[PBEsol] iridium [#225], substitutional Mo on the Ir site at the 1/2⟨110⟩ 60° dislocation, Burgers vector 1/2⟨110⟩, line along ⟨110⟩, glide plane (111), one defect per 8.1 Å of line: nearest-neighbor distance of Mo in the bulk = 2.68 Å, Löwdin charge of Mo in the bulk = 0.15 e
[r²SCAN] RuAl [Pm-3m], Mo on Ru's site at the antiphase boundary on (110), with a shift of 1/2[1-11], after sliding sideways from the ideal structure: nearest-neighbour distance of Mo at the site closest to the fault plane = 2.566 Å, dNN(Mo) far from the fault = 2.723 Å, V_rel (far from the fault) = 4.1 Å³
[r²SCAN] excess Mo atom in non-crystalline HfAl₂O₅, charge +2, mean over cells' lowest sites (remark: this method missed its lab check; a learned potential made the glass): minimum interatomic distance to Mo = 2.12 Å
[r²SCAN] an extra Mo atom in fluorosilicate glass (SiOF) with 7% F, charge +1, mean over cells' lowest sites (remark: this method missed its lab check; the glass is a bond-switching model): minimum interatomic distance to Mo = 2.26 Å